crystal & case & theory & remark & infrared band strength per cell for out-of-plane polarisation [km/mol] \\
\hline
hydrogen-terminated Si(001) 2×1 surface & band of the bend of SiH bonded to three Si (4 modes per cell) at the reacting site after the step H* + H* → H2(g) (with one atom from each of two neighbouring top atoms that aren't dimerised (SiH-H and SiH-H); each site atom also has an outer H), A$_{cell}$ = 2.4 nm² & r2SCAN+rVV10 & not checked against measurements; this method's intensities are noisy on Si and Ge, and weak ones by twofold or more; the product may have lower forms & 0.7 \\